Relaxed structures from a DFT study of the gas-phase ligand exchange Pt(CH3)2(cod) + BCl3 → Pt(CH3)(cod)Cl + BCl2CH3; cod: 1,5-cyclooctadiene

They can include metastable forms and fragments. Learned potentials proposed many of the starting structures.

The products' complex (1 B, 10 C, 3 Cl, 18 H and 1 Pt atoms, singlet), relaxed in ωB97X-D3(BJ):
33
pbc="F F F"
Pt 0.305 -0.485 -0.639
C 1.856 0.058 -1.852
H 2.779 0.291 -1.295
H 1.564 0.939 -2.442
H 2.059 -0.769 -2.551
C -1.208 3.084 -3.212
H -0.251 2.714 -3.607
H -2.036 2.619 -3.763
H -1.244 4.174 -3.394
C -1.192 -1.722 0.595
H -1.736 -2.241 -0.201
C -1.474 -0.389 0.783
H -2.238 0.058 0.141
C -1 0.467 1.936
H -1.652 0.305 2.813
H -1.14 1.516 1.637
C 0.476 0.247 2.325
H 0.57 -0.549 3.079
H 0.851 1.162 2.807
C 1.381 -0.078 1.141
H 2.111 0.697 0.886
C 1.672 -1.384 0.694
H 2.615 -1.52 0.154
C 1.085 -2.667 1.245
H 1.658 -2.986 2.134
H 1.241 -3.446 0.483
C -0.416 -2.58 1.577
H -0.568 -2.197 2.596
H -0.841 -3.595 1.57
Cl 0.086 3.01 -0.629
B -1.323 2.852 -1.68
Cl -2.876 2.648 -0.88
Cl -1.114 -0.233 -2.452
